Calculated properties

| compound | symmetry | method | remark | energy of formation [eV per atom] |
|---|---|---|---|---|
| cubic YAgCuCd | F-43m, cubic | DFT-HSE06 | doubtful: it includes the strain energy of another functional's geometry | -0.25 |
| tetragonal AgCo3Al4 | P4/mmm, tetragonal | WC | doubtful: it includes the strain energy of another functional's geometry | -0.47 |